Within r2SCAN meta-GGA, a neutral O vacancy defect in PbScIn5HfB8O24 [R3] (O-rich growth conditions) is found to have an E_form of 6.0 eV.
A neutral N vacancy defect in HfThN2 [R-3m] (N-rich growth conditions) was studied in r2SCAN meta-GGA, where its E_form equals 4.1 eV.
A neutral O vacancy defect in V11HfO18 [P1] (O-rich growth conditions) was studied in r2SCAN meta-GGA, where its E_form equals 5.8 eV.
Within r2SCAN+rVV10, a neutral Ag vacancy defect in TaAgCs2TeS3 [Cc] (Ag-rich growth conditions) is found to have an E_form of 1.3 eV.
Within r2SCAN+U, a neutral O vacancy defect in NiZnGeO4 [P4122] (O-rich growth conditions) is found to have an E_form of 5.0 eV.
Within r2SCAN+rVV10, a neutral Te vacancy defect in Zn2Mg7As2Te6 [P-3m1] (Te-rich growth conditions) is found to have an E_form of 3.7 eV.
A neutral K vacancy defect in AgKSe [P63/mmc] (K-rich growth conditions) was studied in r2SCAN meta-GGA, where its E_form equals 2.6 eV.
A neutral Ag vacancy defect in HgAgK3Sb2 [Pc] (Ag-rich growth conditions) was studied in r2SCAN meta-GGA, where its E_form equals 0.9 eV.